Calculated properties

Formula & Symmetry & System & measured & Theory & Remark & Result \\
\hline
Y$_2$C$_3$N$_6$ & C2/m & ε$_{biax}$ = -1.5% in the (001) plane & - & r2SCAN & - & lowest optical phonon frequency at Γ (imaginary shown as negative) 114.3 1/cm \\
AlTlLi$_2$Se$_4$ & I$\bar{4}$ & ε$_{biax}$ = -2% in the (001) plane & - & r2SCAN & - & perpendicular strain ε$_⊥$ along the (001) normal 2.375 % \\
AlInPSb & P222$_1$ & - & - & PBEsol & - & G$_{VRH}$ 29.37 GPa; VRH Young's modulus 75.66 GPa; ν (Hill average) 0.288; empirical-model Hv 4.434 GPa; longitudinal sound velocity v$_l$ (polycrystalline) 4.662 km/s \\
AlFe$_4$VSi$_2$ & R$\bar{3}$m & - & - & HSE06 & - & calculated lowest direct bandgap 1.730 eV \\
Al$_2$GaBN$_4$ & Pm & - & - & PET-OMAD-S (machine-learned potential) & - & elastic-constant Debye temperature T$_D$ 842.8 K \\
Lu2Zr2S7 & Fd-3m & - & - & PBEsol & doubtful: the gap is so narrow that the bands may be inverted & conduction-band effective mass 0.26 m_e \\
Mo2NbIr & P42/mmc & - & - & PBEsol & - & lowest optical phonon frequency at Γ (imaginary shown as negative) 67.06 1/cm \\
Ga$_3$Co$_2$ & P$\bar{3}$m1 & - & - & HISS & - & volume per atom 13 Å^3/atom \\
Ti2NiAg & P4/mmm & on the lattice of Sc2NiAg & - & HSE06 & - & density of states within about 0.2 eV of the Fermi energy 0.525 states/eV per atom; spin polarization near the Fermi level 16.01 %; highest spin moment of any atom 1.046 μ_B \\
Al$_2$Ga$_3$N$_2$P$_3$ & I$\bar{4}$m2 & - & - & PET-MAD-S 1.6 (machine-learned potential) & - & lowest optical phonon frequency at Γ (imaginary shown as negative) 90.46 1/cm \\
PbSi3Ge8 & P1 & - & - & PBEsol & - & speed of sound (shear waves, polycrystal) 2.911 km/s; elastic-constant Debye temperature T$_D$ 336.6 K \\
ScGaN2 & P2/m & +2.4% biaxial strain in the (100) plane, other dimensions held & - & PBEsol & - & ΔE vs. the undeformed cell 18.76 meV/atom; direction-averaged in-plane stress σ$_{ip}$ (positive for tension) 11.46 GPa \\
Hg$_3$S$_2$Se & Cmc2$_1$ & - & - & r2SCAN & - & ΔE$_f$ -0.2 eV per atom \\
InTlBa$_2$Sb$_2$ & Cm & - & - & PET-OMat-S+D3(BJ) (machine-learned potential) & - & ΔE$_f$ -0.6 eV per atom \\
Ti6TeSe3 & Amm2 & - & - & rMS-RPBEl & doubtful: it includes the strain energy of another functional's geometry & enthalpy of mixing ΔH$_{mix}$ from the I4/mmm end members Ti$_3$Te$_2$ and Ti$_3$Se$_2$ 4.545 meV/atom \\
InBaSb & P3m1 & - & - & PET-MAD-S 1.6 (machine-learned potential) & - & elastic constant C$_{44}$ 26.20 GPa; ν (Hill average) 0.300; longitudinal sound velocity v$_l$ (polycrystalline) 3.112 km/s; speed of sound (shear waves, polycrystal) 1.663 km/s; elastic-constant Debye temperature T$_D$ 167.0 K \\
Al$_3$PdFe$_2$ & P$\bar{3}$m1 & - & - & PBEsol & - & longitudinal sound velocity v$_l$ (polycrystalline) 7.088 km/s; speed of sound (shear waves, polycrystal) 4.125 km/s; elastic-constant Debye temperature T$_D$ 591.5 K \\
NiRu$_3$Mo$_2$ & P$\bar{6}$m2 & +4.5% [11$\bar{2}$0]/[1$\bar{1}$00] shear strain & - & PBEsol & - & magnetic moment per atom 0.0 μB/atom \\
Ag$_5$Pt & Cmmm & - & - & mBEEF & - & ΔE$_f$ 0.0 eV per atom \\
NiAlP & P$\bar{6}$m2 & - & - & r2SCAN & - & ΔE$_f$ -0.3 eV per atom \\
beta-Ga2O3 & C2/m & +3% biaxial strain in the (010) plane & unstrained Ga2O3 (β, C2/m): smallest direct gap 4.9 eV (ARPES) & vdW-DF3-opt1 & - & calculated lowest direct bandgap 1.858 eV \\
AlTi & P2$_1$/m & - & - & MS-B86bl & doubtful & avg. Fermi velocity v$_F$ 2.351 10⁵ m/s \\
Y3PtAl3Sn2 & P-62m & - & - & MS2 & - & volume per atom 22 Å^3/atom \\
LaHg3Al & I4mm & - & - & r2SCAN & without LO-TO splitting & highest phonon wavenumber at q = 0 (without LO–TO splitting) 295 1/cm \\